Calculated properties

When GaSb grown in a hydrogen ambient (10^−3 bar, 675 °C, anion share 0.85) with Zn at a doping level of 10^20.03 cm⁻³ and given a post-growth anneal at 400 °C is calculated with HSE (33% exact exchange) defect energies in mass action (remark: in holes, at the solubility limit), the log10 of the maximum achievable doping in cm⁻³ is 20.51.

When Ge, doped with 10^20.35 cm⁻³ Ga, grown at 650 °C with 10^−1 bar of hydrogen, annealed at 300 °C is calculated with VASP (PBEsol with hybrid band edges) (remark: in holes, at the solubility limit), the log10 of the maximum achievable doping in cm⁻³ is 20.44.

We ran VASP (PBEsol with hybrid band edges) on InAs–GaAs alloy (47% GaAs) doped with Mg to 10^19.3 cm⁻³, grown at 600 °C, anion share 0.9 and a hydrogen partial pressure of 10^−1 bar, with a post-growth anneal at 400 °C (remark: in holes, at the solubility limit) and found that its log10 of the maximum achievable doping in cm⁻³ is 18.46.

When Ge, doped with 10^20.47 cm⁻³ Al, grown at 900 °C is calculated with our DFT code (r²SCAN) (remark: in holes, at the solubility limit), the log10 of the maximum achievable doping in cm⁻³ is 20.84.

We ran HSE (33% exact exchange) defect energies in mass action on Be-doped (10^19.28 cm⁻³) GaAs alloyed with 6% GaSb and grown at 590 °C with an anion share of 0.7 (remark: in holes, at the solubility limit) and found that its log10 of the maximum achievable doping in cm⁻³ is 19.26.

When Ga-doped GeSi (50% Si, [Ga] = 10^19.6 cm⁻³) grown at 900 °C is calculated with VASP (PBEsol with hybrid band edges) (remark: in holes, at the solubility limit), the log10 of the maximum achievable doping in cm⁻³ is 20.23.

We ran VASP (PBEsol with hybrid band edges) on Ga-doped GeSi (37% Si, [Ga] = 10^19.95 cm⁻³) grown at 800 °C (remark: in holes, at the solubility limit) and found that its log10 of the maximum achievable doping in cm⁻³ is 20.25.

We ran VASP (PBEsol) on CuInSe2–CuGaSe2 alloy (30% CuGaSe2) doped with Zn to 10^17 cm⁻³ and grown at 350 °C at anion share 1 and copper share 0.8 (remark: in holes, at the solubility limit) and found that its log10 of the maximum achievable doping in cm⁻³ is 20.75.

When GaSe, doped with 10^18.7 cm⁻³ Zn, grown at 900 °C with anion share 1 and 10^0 bar of hydrogen, annealed at 600 °C is calculated with HSE06 defect energies in mass action (remark: in holes, at the solubility limit), the log10 of the maximum achievable doping in cm⁻³ is 16.15.

We ran our DFT code (r²SCAN) on 1200 °C-grown Si with 10^19.55/cm³ Ga doping (remark: in holes, at the solubility limit) and found that its log10 of the maximum achievable doping in cm⁻³ is 20.51.

When Ag-doped SnSe (10^19.7 cm⁻³) grown at 700 °C with an anion share of 0.9 is calculated with VASP (PBEsol with hybrid band edges) (remark: in holes, at the solubility limit), the log10 of the maximum achievable doping in cm⁻³ is 19.77.

When GaP grown in a hydrogen ambient (10^−1 bar, 1000 °C, anion share 0.35) with Be at a doping level of 10^19.3 cm⁻³ and given a post-growth anneal at 475 °C is calculated with our DFT code (r²SCAN) (remark: in holes, at the solubility limit), the log10 of the maximum achievable doping in cm⁻³ is 20.22.

We ran VASP (PBEsol) on GaAs:Be (N_Be = 10^20.18 cm⁻³, T_growth = 900 °C, anion share = 0.6) (remark: in holes, at the solubility limit) and found that its log10 of the maximum achievable doping in cm⁻³ is 20.85.

When Na-doped (10^17 cm⁻³) SnS alloyed with 50% SnSe and grown at 625 °C with an anion share of 1 is calculated with our DFT code (r²SCAN) (remark: in holes, at the solubility limit), the log10 of the maximum achievable doping in cm⁻³ is 20.62.

When CuGaSe2, doped with 10^16 cm⁻³ Be, grown at 950 °C with anion share 1 and copper share 1 is calculated with VASP (PBEsol) (remark: in holes, at the solubility limit), the log10 of the maximum achievable doping in cm⁻³ is 21.08.

We ran VASP (PBEsol) on diamond (C), doped with 10^19.65 cm⁻³ B, grown at 1700 °C (remark: in holes, at the solubility limit) and found that its log10 of the maximum achievable doping in cm⁻³ is 20.32.